First-principles data

α-AlF3(01-12) with one added AlF3 unit, reaction Al* + F* + CH3SH(g) → Al(SCH3)* + HF(g) at the added Al atom (originally bonded to 5 F), 1.92 nm² cell by ωB97M-V//r2SCAN+rVV10 (remark: not checked against measurements) => reaction energy of the ligand's uptake 0.60 eV
(10-14) NiCl2, reaction Ni* + dmpe(g) → Ni(dmpe)* (dmpe = 1,2-bis(dimethylphosphino)ethane) at a top Ni atom (originally bonded to 5 Cl), 1.44 nm² cell by HSE06-D3(BJ)//r2SCAN+rVV10 (remark: not checked against measurements) => reaction energy of the ligand's uptake -2.67 eV
six-coordinated surface site of GaF3(01-12), reaction Ga(CH3)2* + F* + CH4(g) → Ga(CH3)3* + HF(g) at a top Ga atom (originally bonded to 6 F), 2.01 nm² cell by ωB97M-V//r2SCAN+rVV10 (remark: not checked against measurements; a state may be metastable) => reaction energy of the ligand's uptake 1.75 eV
(100) HfF4, reaction Hf* + PEt3(g) → Hf(PEt3)* at a top Hf atom (originally bonded to 6 F), 1.52 nm² cell by r2SCAN+rVV10 (remark: not checked against measurements) => reaction energy of the ligand's uptake -2.05 eV
F-covered amorphous HfO2 (6.7 F atoms/nm²), reaction Hf* + F* + Sn(acac)2(g) → Hf(acac)* + SnF(acac)(g) at a top Hf atom (originally bonded to 5 F and 1 O), 1.19 nm² cell by RPBE//r2SCAN+rVV10 (remark: not checked against measurements; a state may be metastable; one patch of a glass that a learned potential made; the surface is metastable, as it has a lower form) => reaction energy of the ligand's uptake -0.42 eV
(-111) face of β-ZrF4, reaction ZrCl* + F* + HCl(g) → ZrCl2* + HF(g) at a top Zr atom (originally bonded to 6 F), 1.80 nm² cell by HSE06-D3(BJ)//r2SCAN+rVV10 (remark: not checked against measurements) => reaction energy of the ligand's uptake 0.36 eV
rutile SnO2(110) fluorinated to a coverage of 9.3 F atoms/nm², reaction Sn(CH3)3* + F* + Al(CH3)3(g) → Sn(CH3)4* + AlF(CH3)2(g) at a top Sn atom (originally bonded to 5 O and 1 F), 1.29 nm² cell by RPBE//r2SCAN+rVV10 (remark: not checked against measurements; a state may be metastable; sensitive to the slab's thickness; the last uptake includes an O atom's return to its site) => reaction energy of the ligand's uptake 0.22 eV
bare bixbyite In2O3(111), reaction InCl3(THF)* + THF(g) → InCl3(THF)2* at a top In atom (originally bonded to 5 O), 1.78 nm² cell by HSE06-D3(BJ)//r2SCAN+rVV10 (remark: not checked against measurements; a state may be metastable) => reaction energy of the ligand's uptake -0.45 eV
ZrO2(-111) (monoclinic, fluorinated surface, 18.0 F/nm²), reaction Zr(hfac)3* + F* + Hhfac(g) → Zr(hfac)4* + HF(g) at a top Zr atom (originally bonded to already come out onto the surface, 6.4 Å from its site, and has 6 F), in a rebuilt form of the surface, 1.33 nm² cell by HSE06-D3(BJ)//r2SCAN+rVV10 (remark: not checked against measurements; crowded by its periodic images; the surface has many rebuilt forms, and lower ones may exist; the surface is metastable, as it has a lower form) => reaction energy of the ligand's uptake 1.06 eV
anatase TiO2(101) after fluorination to 10.3 F nm⁻², reaction Ti(CH3)2* + F* + Al(CH3)3(g) → Ti(CH3)3* + AlF(CH3)2(g) at a top Ti atom (originally bonded to 4 O and 2 F), 1.16 nm² cell by r2SCAN+rVV10 (remark: not checked against measurements; a state may be metastable) => reaction energy of the ligand's uptake 1.69 eV
InF3(01-12), reaction In* + F* + HI(g) → InI* + HF(g) at a top In atom (originally bonded to 6 F), 1.17 nm² cell by rev-vdW-DF2//r2SCAN+rVV10 (remark: not checked against measurements) => reaction energy of the ligand's uptake -0.65 eV
(100) face of β-ZrF4, reaction ZrBr2* + F* + HBr(g) → ZrBr3* + HF(g) at a top Zr atom (originally bonded to 6 F), 1.54 nm² cell by RPBE//r2SCAN+rVV10 (remark: not checked against measurements; a state may be metastable) => reaction energy of the ligand's uptake 0.91 eV
F-covered amorphous Al2O3 (7.2 F atoms/nm²), reaction AlBr2* + F* + SiBr4(g) → AlBr3* + SiFBr3(g) at a top Al atom (originally bonded to 2 O and 2 F), 1.11 nm² cell by r2SCAN+rVV10 (remark: not checked against measurements; a state may be metastable; one patch of a glass that a learned potential made; the surface is metastable, as it has a lower form) => reaction energy of the ligand's uptake 0.91 eV
six-coordinated surface site of ScF3(100), reaction ScCl2* + F* + HCl(g) → ScCl3* + HF(g) at a top Sc atom (originally bonded to 6 F), 1.62 nm² cell by rev-vdW-DF2//r2SCAN+rVV10 (remark: not checked against measurements; a state may be metastable) => reaction energy of the ligand's uptake 0.63 eV
pristine β-Ga2O3(010), reaction Ga(HCOO)2* + HCOOH(g) → Ga(HCOO)3* + H* (on O) at a top Ga atom (originally bonded to 3 O), 1.37 nm² cell by ωB97M-V//r2SCAN+rVV10 (remark: not checked against measurements; a state may be metastable; the surface is metastable, as it has a lower form) => reaction energy of the ligand's uptake -1.96 eV
Co(0001) with a single adatom, reaction Co(CO)* + CO(g) → Co(CO)2* at the added Co atom (originally bonded to 3 Co), 1.31 nm² cell by rev-vdW-DF2//r2SCAN+rVV10 (remark: not checked against measurements; a state may be metastable) => reaction energy of the ligand's uptake -2.38 eV
(001) SnF4, reaction Sn(py)* + pyridine(g) → Sn(py)2* (py = pyridine) at a top Sn atom (originally bonded to 6 F), 1.65 nm² cell by RPBE//r2SCAN+rVV10 (remark: not checked against measurements; a state may be metastable) => reaction energy of the ligand's uptake 0.48 eV
CoCl2(10-14), reaction Co* + Cl* + CH4(g) → Co(CH3)* + HCl(g) at a top Co atom (originally bonded to 5 Cl), 1.49 nm² cell by RPBE//r2SCAN+rVV10 (remark: not checked against measurements; another spin state is close in energy) => reaction energy of the ligand's uptake 2.30 eV
bare bixbyite Y2O3(111), reaction Y(acac)2* + Hacac(g) → Y(acac)3* + H* (on O) at a top Y atom (originally bonded to 5 O), 1.94 nm² cell by r2SCAN+rVV10 (remark: not checked against measurements; a state may be metastable) => reaction energy of the ligand's uptake -2.16 eV
pristine Cr2O3(01-12) surface, reaction Cr* + Hhfac(g) → Cr(hfac)* + H* (on O) at a top Cr atom (originally bonded to 5 O), 1.32 nm² cell by r2SCAN+rVV10 (remark: not checked against measurements) => reaction energy of the ligand's uptake -3.17 eV